C_As–As_B in cubic BAs (defect charge of -1) was studied in r²SCAN (remark: such values missed their lab check; one k-point can split like atoms by about 0.3 eV), where its initial-state As 3d core-level shift (CLS, binding-energy scale) from pristine bulk for one atom in the shell 3.9 Å from the defect center, higher in value of the shell's 2 site classes equals -0.47 eV.